First-principles data

compound; symmetry; case; functional; result
MgSc2Ni(110) slab; P4/mmm; thickness t = 6.8 Å; GGA-PBEsol; surface energy 1.25 J/m2
HfAu2Zn(110) slab; Fm-3m; thickness t = 6.9 Å; HSE; work function 4.14 eV
PuTe(110) slab; Fm-3m; thickness t = 6.5 Å; PBEsol+SOC; net magnetic moment 2.79 μB/atom
CaCu2Al2(100) slab; P4/nmm; thickness t = 4.1 Å; MS-PBEl; work function 3.45 eV
InSbSe2; R-3m; selenium-site phosphorus, 1-in-14 replacement; GGA-PBEsol; calculated gap between filled and empty levels 0.000 eV
SrMgGaGe2(100) slab; I-4m2; thickness t = 6.5 Å; HSE; density of states within about 0.2 eV of the Fermi level 0.341 states/eV per atom
Hf4CuZn3; P4/mmm; neutral copper on the hafnium site (14-fold site), 32-atom cell, chemical potentials of the pure elements; GGA-PBEsol; formation energy 0.57 eV
LaZnSi; P-6m2; -; r²SCAN+SOC; volume 22.6 Å³/atom
YScGa; -; (100) film, about 8 Å thick (on the ordered crystal's own axes); SG4; work function 3.83 eV
SrLaCoH6; F-43m; -; GGA-PBEsol; "elastic constant C44 26.20 GPa; largest spin moment on one atom 0.279 μB; Poisson's ratio (Hill average) 0.303; longitudinal speed of sound in a polycrystal 4.633 km/s; transverse speed of sound in a polycrystal 2.464 km/s; elastic Debye temperature 372.3 K"
Ba2SnBiO6; Fm-3m; -; GGA-PBEsol; formation energy -2.07 eV/atom
stannite Cu2ZnGeS4; -; zinc-site tungsten, 1-in-4 replacement; GGA-PBEsol; substitution energy 2.86 eV